Task: estimate the r2SCAN+rVV10 result for LaMnCoGe2 (space group I-4m2) (remark: doubtful).
Answer: ΔH_mix relative to LaMn2Ge2 (I4/mmm) and LaCo2Ge2 (I4/mmm) 15.14 meV atom⁻¹